Formula  Space group  Functional  Result
Zr3Ta2Ga2Si  Cmcm  r²SCAN  bulk modulus B0 151 GPa
hexagonal Al1 C2 Cr2 Ta1  No. 194  r²SCAN  crystal density 7.87 g/cm3; energy relative to competing phases -10 meV atom⁻¹; E_coh per atom 5.95 eV per atom; electronic DOS g(EF) 0.29 per eV per atom